β-MoTe<sub>2</sub>(001) deposited on hexagonal WC(10-10) | r2SCAN+rVV10 | ideal work of separation (W<sub>sep</sub>) 0.469 J/m² | minimum interfacial distance 3.24 Å | work function difference (MoTe<sub>2</sub> minus WC) -0.956 eV